DFT results

Task: estimate the MS2 result for Ru2Co5Ge2Si2 in P3m1.
Answer: net magnetic moment μ 0.41 μ_B/atom

Q: What does PBE give for a (111) surface slab of Fe3Ni (thickness: approx. 8 Å)?
A: The net magnetic moment μ is 2.10 μ_B/atom.

Task: estimate the LDA result for a freestanding sheet of AlVSe2Te2 in Pm (1-layer).
Answer: net magnetic moment μ 0.10 μ_B/atom

Task: estimate the LDA result for FeAg3 in Pm-3m (remark: not the ground state).
Answer: net magnetic moment μ 0.74 μ_B/atom

Measurements on CoFe (Pm-3m) find a saturation moment per atom of 2.4 μB (nearly complete atomic order).
Task: estimate the WC result for CoFe in R-3m.
Answer: net magnetic moment μ 1.88 μ_B/atom

Q: What does PBEsol give for the (0001) surface of Mn3Sn in P63/mmc (4.2 Å film)?
A: The net magnetic moment μ is 2.08 μ_B/atom.

Q: What does PBE give for the (110) surface of L10 CoPt in P4/mmm (7.5 Å film)?
A: The net magnetic moment μ is 1.17 μ_B/atom.

Q: What does PBEsol give for the CoCu(11-20) surface in P-6m2 (4.9 Å thick film)?
A: The net magnetic moment μ is 0.85 μ_B/atom.

Task: estimate the r2SCAN result for the FeCoB(110) surface in Fmmm (7.1 Å thick film).
Answer: net magnetic moment μ 1.24 μ_B/atom

Task: estimate the HSE06 result for the ε-iron monosilicide(001) surface (4.4 Å thick film).
Answer: net magnetic moment μ 1.11 μ_B/atom

Q: What does PBEsol give for the CoPd(11-20) surface in P-6m2 (8.0 Å thick film)?
A: The net magnetic moment μ is 1.14 μ_B/atom.

Q: What does BLYP give for the hexagonal vanadium disilicide(0001) surface (10.5 Å thick film)?
A: The net magnetic moment μ is 0.20 μ_B/atom.

Task: estimate the PBEsol result for Fe3Co2Ir2In in Pmmm.
Answer: net magnetic moment μ 1.62 μ_B/atom

Task: estimate the LDA result for MnFeNi2 in P4/mmm.
Answer: net magnetic moment μ 1.71 μ_B/atom

Q: What does r2SCAN give for SrCaZrRuO6 in I-4?
A: The net magnetic moment μ is 0.20 μ_B/atom.

Q: What does LDA give for the (10-10) surface of MnFeTe2 in P-3m1 (7.2 Å film)?
A: The net magnetic moment μ is 1.33 μ_B/atom.